DFT results

We ran r2SCAN meta-GGA on a C–O defect pair (C(Al)–O(i)) in alpha-alumina (charge +2, C1 symmetry, atom: the defect's C, with 4 O as neighbours) and found that its on-site force constant (stiffest axis, with all other atoms held) is 46.6 eV/Å², its on-site force constant (middle axis, with all other atoms held) is 40.8 eV/Å² and its on-site force constant (softest axis, with all other atoms held) is 36.1 eV/Å².

We ran r2SCAN meta-GGA on C on Si's site next to Si on C's site in 4H-SiC (P63mc) (4H polytype, charge 0, Cs symmetry, atom: the defect's Si, with 1 C and 3 Si as neighbours) and found that its on-site force constant (stiffest axis, with all other atoms held) is 30.2 eV/Å², its on-site force constant (middle axis, with all other atoms held) is 24.9 eV/Å² and its on-site force constant (softest axis, with all other atoms held) is 24.8 eV/Å².

We ran r2SCAN meta-GGA on B on Ga's site next to interstitial H in wurtzite GaN (P63mc) (charge +1, Cs symmetry, atom: the defect's B, with 3 N and 1 H as neighbours) and found that its on-site force constant (stiffest axis, with all other atoms held) is 26.0 eV/Å², its on-site force constant (middle axis, with all other atoms held) is 25.6 eV/Å² and its on-site force constant (softest axis, with all other atoms held) is 18.2 eV/Å².

When a C–O defect pair (C(Si)–O(i)) in silicon-I (charge 0, Cs symmetry, atom: the defect's C, with 4 Si as neighbours) is calculated with r2SCAN meta-GGA, the on-site force constant (stiffest axis, with all other atoms held) is 17.8 eV/Å², the on-site force constant (middle axis, with all other atoms held) is 14.5 eV/Å² and the on-site force constant (softest axis, with all other atoms held) is 12.4 eV/Å².